DFT results

Formula, Symmetry, Case, Method, Result
diamond cubic Si, Fd-3m, "Ge on Si's site next to N on Si's site, charge -1, C3v symmetry", PBEsol at r²SCAN's lattice, mean N–Si distance over 3 neighbors of the defect N atom in a 64-site cell with one k-point 1.840 Å
4H-SiC, -, "defect pair of a N substitutional on C and a Cl substitutional on C, 4H polytype, charge +2, C1 symmetry", r²SCAN, average distance between the defect N atom and 3 neighboring Si atoms 1.770 Å; net μ_spin 0 Bohr magnetons